1. orthorhombic NpPt$_{3}$Rb$_{2}$S$_{6}$ (Fmmm, No. 69): r²SCAN+rVV10 shifted to the HSE06 gap refractive index n (λ → ∞) 2.60, optical permittivity ε$_{opt}$ 6.74, real part of the complex refractive index at 589 nm 3.03, long-wavelength birefringence 0.301, birefringence at a wavelength of 589 nm 0.740, direct absorption onset at α = 1 μm⁻¹ 2.15 eV
2. tetragonal CsSbClF$_{3}$ (I-42m, No. 121): DFT (r2SCAN) valence-band separation E$_{v1}$ − E$_{v2}$ 0.57 eV
3. orthorhombic AlNi$_{4}$Ce (Cmmm, No. 65): DFT (r2SCAN) interband ε$_{2}$ at 3 eV 12, interband ε$_{2}$ at 5 eV 6.4
4. triclinic Al$_{3}$Fe$_{5}$Ca$_{8}$O$_{20}$ (P1, No. 1): r²SCAN+U elastic tensor component C$_{11}$ 237 GPa, elastic tensor component C$_{12}$ 125 GPa, elastic tensor component C$_{13}$ 67.5 GPa, elastic tensor component C$_{22}$ 241 GPa, elastic tensor component C$_{23}$ 98.5 GPa, elastic tensor component C$_{33}$ 246 GPa
5. monoclinic disodium thiosulfate (P2$_{1}$/c, No. 14): DFT (r2SCAN) elastic tensor component C$_{46}$ 2.4 GPa
6. Ca4MnFe3O10 (P21/c): DFT (r2SCAN) average manganese spin moment with its induced spin polarisation included 3.72 Bohr magnetons
7. rhombohedral Cu$_{6}$Pd$_{12}$Nb (R-3, No. 148): DFT (r2SCAN) Nb-4d N(E$_{F}$) per eV per Nb atom 0.62, Pd-4d N(E$_{F}$) per eV per Pd atom 0.31, Cu-3d N(E$_{F}$) per eV per Cu atom 0.13
8. rhombohedral NdTlS$_{2}$ (R-3m, No. 166): r²SCAN+rVV10 B$_{0}$ 49 GPa
9. orthorhombic Al$_{2}$Pd$_{5}$ (Pnma, No. 62): DFT (r2SCAN) density of states at the Fermi level 0.26 per eV per atom
10. tetragonal GaPt$_{5}$Ti (P4/mmm, No. 123): DFT (r2SCAN) L* 84, a* -2, CIE b* -4, C* 4
11. ZrFeIr4Zn2 (P4/mmm): DFT (r2SCAN) density of states at the Fermi level 0.20 per eV per atom
12. monoclinic PdMgAgF$_{6}$ (C2/c, No. 15): hybrid DFT (HSE06) calculated VBM–CBM gap 1.70 eV
13. orthorhombic Cu$_{5}$RuY$_{6}$ (Cmmm, No. 65): DFT (r2SCAN) density of states at the Fermi level 0.68 per eV per atom
14. MgCd2OsO6 (P21/c): DFT (r2SCAN) energy above the ground-state hull 0.0 meV/atom, cohesion energy 4.46 eV per atom, ρ 7.86 g/cm^3, formation enthalpy with spin-orbit coupling -1.560 eV per atom
15. monoclinic PuPbRb$_{2}$S$_{4}$ (P2/m, No. 10): r²SCAN+rVV10 hole effective mass m$_{h}$* at 5° from [100] 0.51 mₑ, hole effective mass along [010] 1.2 mₑ, hole effective mass at 5° from the normal to the ab plane 3.8 mₑ
16. Ce3GaS6 (Cmc21): DFT (r2SCAN) number of 5d electrons per cerium atom in filled states 1.7, number of 4f electrons per cerium atom in filled states 1.2, occupied Ce 4f band center relative to the valence band maximum -0.38 eV, number of 4s electrons per gallium atom in filled states 0.9, occupied Ga 4s band center relative to the valence band maximum -8.83 eV, number of 4p electrons per gallium atom in filled states 1.6
17. trigonal Hg$_{3}$GeO$_{2}$F$_{6}$ (P-3m1, No. 164): r²SCAN+rVV10 Ge–F nearest-neighbor distance 1.80 Å, Hg–O nearest-neighbor distance 2.05 Å
18. Li4ICl3 (Pmn21): r²SCAN shifted to the HSE06 gap refractive index n (λ → ∞) 1.66, optical permittivity ε$_{opt}$ 2.77, real part of the complex refractive index at 589 nm 1.69, long-wavelength birefringence 0.012, birefringence at a wavelength of 589 nm 0.013, Abbe's number 39
19. monoclinic Cu$_{3}$PSe$_{3}$S (Cm, No. 8): DFT (r2SCAN) V$_{zz}$(P) 0.70 ×10²¹ V/m², electric field gradient asymmetry η at the phosphorus nucleus 0.40, V$_{zz}$(S) 17.6 ×10²¹ V/m², electric field gradient asymmetry η at the sulfur nucleus 0.06, magnitude of C$_{Q}$(S) 29.5 MHz, highest nuclear quadrupole resonance frequency of sulfur 14.8 MHz
20. tetragonal AlCd$_{2}$LiTe$_{4}$ (I-4, No. 82): r²SCAN+rVV10 elastic tensor component C$_{11}$ 49.3 GPa, elastic tensor component C$_{12}$ 32.2 GPa, elastic tensor component C$_{13}$ 30.6 GPa, elastic tensor component C$_{33}$ 48.9 GPa, elastic tensor component C$_{44}$ 18.4 GPa, elastic tensor component C$_{66}$ 21.5 GPa
21. orthorhombic Ru$_{2}$ThP$_{2}$ (Pnma, No. 62): DFT (r2SCAN) energy above the ground-state hull 0.0 meV/atom, cohesion energy 6.20 eV per atom, ρ 10.03 g/cm^3, formation enthalpy with spin-orbit coupling -1.137 eV per atom
22. tetragonal CoZn$_{2}$O$_{4}$ (P4$_{1}$22, No. 91): r²SCAN+U average cobalt spin moment with its induced spin polarisation included 1 Bohr magnetons
23. RaTlBi (P3m1): r²SCAN+rVV10 shifted to the HSE06 gap refractive index for 589 nm light polarised normal to the c axis 4.43, refractive index along the c axis at 589 nm 4.12
24. tetragonal Ir$_{2}$UGe$_{2}$ (P4/nmm, No. 129): DFT (r2SCAN) intensity reflection coefficient at 450 nm 45 %, intensity reflection coefficient at 550 nm 48 %, intensity reflection coefficient at 633 nm 52 %, intensity reflection coefficient at 650 nm 53 %
25. trigonal Mn$_{2}$Se$_{3}$S (P-3m1, No. 164): r²SCAN+rVV10 V$_{zz}$(Se) 1.54 ×10²¹ V/m², electric field gradient asymmetry η at the selenium nucleus 0.32, V$_{zz}$(S) -2.08 ×10²¹ V/m², electric field gradient asymmetry η at the sulfur nucleus 0.00, magnitude of C$_{Q}$(S) 3.49 MHz, highest nuclear quadrupole resonance frequency of sulfur 1.74 MHz
26. monoclinic Hg$_{3}$Ni$_{2}$La$_{4}$ (P2/m, No. 10): DFT (r2SCAN) ε$_{1}$ at 633 nm -5.2, imaginary relative permittivity (2nk) at 633 nm 18
27. tetragonal Zn$_{3}$MgSr$_{2}$Ge$_{4}$ (P-4m2, No. 115): DFT (r2SCAN) interband ε$_{2}$ at 0.5 eV 18, interband ε$_{2}$ at 0.75 eV 13, interband ε$_{2}$ at 1 eV 9.7, interband ε$_{2}$ at 1.25 eV 8.2, interband ε$_{2}$ at 1.5 eV 7.6, interband ε$_{2}$ at 2 eV 15
28. tetragonal PtRuTi$_{2}$ (P4/mmm, No. 123), Ru-99 Moessbauer spectrometry: DFT (r2SCAN) Ru Mössbauer isomer shift with respect to ruthenium metal -0.02 mm/s, quadrupole coupling eQV_zz at the Ru site -0.11 mm/s, V$_{zz}$(Ru) -1.47 ×10²¹ V/m², electric field gradient asymmetry η at the ruthenium nucleus 0.00
29. monoclinic VCoKCl$_{6}$ (C2, No. 5): r²SCAN+U+rVV10 magnetic moment at the Co site 2.67 Bohr magnetons, magnetic moment at the V site -1.75 Bohr magnetons
30. orthorhombic NpBaLiN$_{3}$ (Cmcm, No. 63): DFT (r2SCAN) size of the spin moment per neptunium atom with spin-orbit interaction included 1.09 Bohr magnetons
31. rhombohedral ThLuS$_{2}$ (R-3m, No. 166): DFT (r2SCAN) Lu–S nearest-neighbor distance 2.67 Å, Th–S nearest-neighbor distance 2.91 Å
32. hexagonal RhWP$_{2}$ (P6$_{3}$/mmc, No. 194): DFT (r2SCAN) V$_{zz}$(W) -8.89 ×10²¹ V/m², electric field gradient asymmetry η at the tungsten nucleus 0.00, V$_{zz}$(Rh) -0.92 ×10²¹ V/m², electric field gradient asymmetry η at the rhodium nucleus 0.00, V$_{zz}$(P) 1.26 ×10²¹ V/m², electric field gradient asymmetry η at the phosphorus nucleus 0.00